crystal; symmetry; case; method; remark; result
non-crystalline Si₃N₄ with 4.3 surface NH₂ and 4.3 surface NH per square nanometer; -; inhibitor layer of imidazole (bound by imidazole → C3H3N2* + H*, opening a bond of the surface), surface cell area 1.16 nm²; rev-vdW-DF2//r²SCAN+rVV10; "r2SCAN+rVV10 missed its lab check on layers' densities and losses; one patch of a glass that a learned potential made; sensitive to the site; the slab has a lower form; this layer may not form"; reaction energy per molecule for raising the grafting density from 0 to 0.9 nm⁻² -1.15 eV
reaction Ru(dmbd)(CO)3* → Ru(dmbd)(CO)2* + CO* on Ru(0001) precovered with 7.5 NH per nm²; -; 1.59 nm² cell, dmbd: 2,3-dimethylbutadiene; rev-vdW-DF2; -; "transition-state Ru–C bond length for the bond being broken 2.75 Å; rigid-slab imaginary frequency at the first-order saddle point, given as a positive number 54 1/cm; transition-state net Bader charge of the adsorbate -1.49 e; ΔZPE‡ (forward) -0.04 eV"
clean molybdenum (110) surface; -; "reaction SiMe3* → SiMe2* + Me* (further dissociation; following SiMe3(NMe2) → SiMe3* + NMe2*; the grafted Si is bonded to three Mo of the surface), 1.12 nm² supercell"; RPBE//r²SCAN+rVV10; not checked against measurements; "ΔE_rxn 0.18 eV; ΔE to the best-site product found -0.15 eV"
cubic ruthenium aluminide; Pm3̄m; (210) facet, outer planes as cut: Al/Ru/Al/Ru at depths of 0.0/0.7/1.3/2.0 Å; optB88-vdW//rev-vdW-DF2; not checked against measurements; vacuum work function 4.48 eV
a free-standing (001) film of 6 cation layers cut from tetragonal (P42/nmc) Hf0.5Zr0.5O2; -; indexed on a 3.6 × 3.6 × 5.2 Å cell, Hf and Zr in alternate planes, at +3% biaxial strain, bare, held to its symmetry; one-shot HSE06 on r²SCAN+rVV10 orbitals and geometries; not checked against measurements; parent-crystal energy at the film's strain, referenced to the bulk monoclinic P21/c phase at zero strain 241.0 meV per cation
α-quartz GeO2; P3121; Mo on Ge's site; HSE06; -; "ZPL energy for electron capture by the +2 charge state 3.15 eV; Franck–Condon shift for electron capture at charge +2 1.18 eV; ⟨ħω⟩ (e⁻ capture, initial q = +2) 101 meV; Huang–Rhys factor S (lower bound, electron capture, q = +2) 11.7; classical barrier for nonradiative electron capture in the +2 charge state 0.83 eV; peak emission energy E_em for electron capture at charge +2 (if radiative) 1.97 eV"
isolated neutral Br–Cs atom pair; -; lowest state found, a positive value means Cs is the positive end of the dipole; scalar-relativistic r²SCAN; -; "dipole at 2.2 Å internuclear separation 4.41 D; dipole at 2.4 Å internuclear separation 6.09 D; dipole at 2.6 Å internuclear separation 7.57 D"
AlMe2Cl adsorbed on fluorinated bixbyite In2O3(111), with 3.4 bridging F per nm²; -; molecular adsorption, coverage 0.56 nm⁻²; HSE06-D3//r²SCAN+rVV10; "not checked against measurements; at best metastable, as a reacted form is lower in r2SCAN+rVV10"; energy of adsorption from one-half of an isolated [(CH3)2AlCl]2 molecule -1.79 eV